DFT results

| Crystal | Symmetry | Theory | Result |
|---|---|---|---|
| InSnICl2 | P1 | r²SCAN+rVV10 | electric field gradient V<sub>zz</sub> at In -5.17 ×10²¹ V/m²; EFG asymmetry parameter η at the In site 0.41; In NQCC (absolute value) 96.6 MHz; maximum indium nuclear quadrupole resonance (NQR) frequency 15.9 MHz; electric field gradient V<sub>zz</sub> at Sn -13.3 ×10²¹ V/m²; EFG asymmetry parameter η at the Sn site 0.26 |
| Pt<sub>2</sub>RhLa<sub>8</sub> | No. 12 | r²SCAN | electric field gradient V<sub>zz</sub> at Rh -7.13 ×10²¹ V/m²; EFG asymmetry parameter η at the Rh site 0.54 |
| AlCo<sub>6</sub>Y<sub>12</sub> | No. 204 | r²SCAN | electric field gradient V<sub>zz</sub> at Al 0.00 ×10²¹ V/m² |
| Bi4GeS7 | P-3m1 | r²SCAN+rVV10 | electric field gradient V<sub>zz</sub> at Ge 0.26 ×10²¹ V/m²; EFG asymmetry parameter η at the Ge site 0.00; Ge NQCC (absolute value) 1.24 MHz; maximum germanium nuclear quadrupole resonance (NQR) frequency 0.206 MHz |